DFT results

According to LAK on r2SCAN geometries, an O atom (bonded to 2 Ga and 1 Zn; 2.79 Å from the defect) (the higher in coupling of 2 such) at an O vacancy with one H 3.9 Å away (charge -1; as H on metal; the missing O was bonded to 3 Ga; the metals nearest to the vacant site are Ga at 1.3 Å, Ga at 1.5 Å, Zn at 1.8 Å, Zn at 3.2 Å and Zn at 3.3 Å) in amorphous Ga-Zn oxide (Ga:Zn = 1:1) (remark: such values missed their lab check; a learned potential made the glass; metals trap two of the electrons) has a ¹⁷O NMR quadrupolar coupling parameter C_Q of 4.74 MHz.
According to HSE06 on r2SCAN geometries, an O atom (bonded to 3 Ga; 3.04 Å from the defect) at interstitial H (charge +1; as a hydroxyl; nearest metals Ga at 2.3 Å, Ga at 2.3 Å, Ga at 2.5 Å, Ga at 3.3 Å and Ga at 3.3 Å) in amorphous Ga-Zn oxide (Ga:Zn = 5:1) (remark: such values missed their lab check; a learned potential made the glass) has a ¹⁷O NMR quadrupolar coupling parameter C_Q of 5.58 MHz.
At the r2SCAN level, an O atom (bonded to 1 In and 2 Ga; to 1 In and 3 Ga without the defect; 2.74 Å from the defect) at interstitial H (charge +1; as a hydroxyl; nearest metals Ga at 2.5 Å, In at 2.6 Å, Ga at 2.6 Å, In at 2.7 Å and In at 2.9 Å) in In-Ga-O in the amorphous phase (In:Ga at. ratio 1:2) (remark: such values missed their lab check; a learned potential made the glass) shows a ¹⁷O NMR quadrupolar coupling parameter C_Q of 4.79 MHz and a quadrupole asymmetry parameter η of 0.48.
According to HSE06 on r2SCAN geometries, an O atom (bonded to 3 Ga; 3.62 Å from the defect) at an O vacancy holding one H (charge +1; as H on metal; the missing O was bonded to 1 In and 2 Ga; nearest metals Ga at 1.6 Å, Ga at 2.0 Å, In at 2.5 Å, Ga at 3.3 Å and Ga at 3.6 Å) in In-Ga-O in the amorphous phase (In:Ga at. ratio 1:5) (remark: such values missed their lab check; a learned potential made the glass) has a ¹⁷O NMR quadrupolar coupling parameter C_Q of 5.64 MHz.
At the HSE06 on r2SCAN geometries level, an O atom (bonded to 1 In and 3 Ga; 3.69 Å from the defect) at an O vacancy (charge +2; the missing O was bonded to 1 In and 2 Ga; nearest metals Ga at 2.1 Å, In at 2.2 Å, Ga at 2.6 Å, Ga at 2.8 Å and In at 3.6 Å) in In-Ga-O in the amorphous phase (In:Ga at. ratio 2:1) (remark: such values missed their lab check; a learned potential made the glass; includes a lasting rearrangement of the glass) shows a ¹⁷O NMR quadrupolar coupling parameter C_Q of 4.13 MHz.
At the r2SCAN level, an O atom (bonded to 2 Ga and 1 Zn; 3.78 Å from the defect) at interstitial H (charge -1; as a hydroxyl; nearest metals Ga at 2.5 Å, Zn at 2.5 Å, Zn at 2.5 Å, Zn at 2.6 Å and Ga at 2.7 Å) in Ga-Zn-O in the amorphous phase (Ga:Zn at. ratio 2:1) (remark: such values missed their lab check; a learned potential made the glass; metals trap two of the electrons; includes a lasting rearrangement of the glass) shows a ¹⁷O NMR quadrupolar coupling parameter C_Q of 5.13 MHz and a quadrupole asymmetry parameter η of 0.25.
According to LAK on r2SCAN geometries, an O atom (bonded to 2 In and 1 Ga; 3.44 Å from the defect) at an O vacancy (charge +2; the missing O was bonded to 2 Ga and 2 Zn; nearest metals Ga at 1.7 Å, Zn at 2.1 Å, Ga at 2.5 Å, Zn at 2.7 Å and Ga at 3.1 Å) in amorphous InGaZnO4 of low density (4.75 g/cm³) (remark: such values missed their lab check; a learned potential made the glass; includes a lasting rearrangement of the glass) has a ¹⁷O NMR quadrupolar coupling parameter C_Q of -4.91 MHz.
At the r2SCAN level, an O atom (bonded to 2 Ga and 1 Zn; 1.67 Å from the defect) at interstitial H (charge +1; as a hydroxyl; nearest metals Ga at 2.5 Å, Ga at 2.6 Å, Ga at 2.6 Å, Zn at 2.7 Å and In at 2.8 Å) in amorphous In-Ga-Zn-O (In:Ga:Zn = 2:3:1) (remark: such values missed their lab check; a learned potential made the glass; the sign means little, as η is near 1) shows a ¹⁷O NMR quadrupolar coupling parameter C_Q of -4.45 MHz and a quadrupole asymmetry parameter η of 0.97.
According to LAK on r2SCAN geometries, an O atom (bonded to 1 In and 2 Ga; 3.34 Å from the defect) at interstitial H (charge -1; as a hydroxyl; nearest metals Zn at 2.4 Å, Ga at 2.4 Å, Ga at 2.4 Å, Ga at 2.5 Å and Ga at 2.7 Å) in amorphous In-Ga-Zn-O (In:Ga:Zn = 1:4:1) (remark: such values missed their lab check; a learned potential made the glass; metals trap two of the electrons, and in HSE06 such forms are almost never as stable as charge +1; includes a lasting rearrangement of the glass) has a ¹⁷O NMR quadrupolar coupling parameter C_Q of 5.11 MHz.